Simulation summary

Compound, Symmetry, Case, Theory, Remark, Result
Br3Sb, #2, under 2 GPa pressure, rVV10, without LO-TO splitting, highest zone-center phonon 191 cm-1
Ta-Pt-Al compound TaPtAl, #216, uniaxial strain ∥ [110]: -3.6%, SevenNet-0 (machine-learned potential), -, "energy relative to the unstrained cell 5.267 meV/atom; uniaxial stress, positive in tension -2.258 GPa"
Ba2Se5Si, #8, -, HISS, -, volume 30.8 Å³/atom
cadmium mercury beryllium sulfide CdHgBe4S6, #156, -, HSE, -, calculated band gap 1.51 eV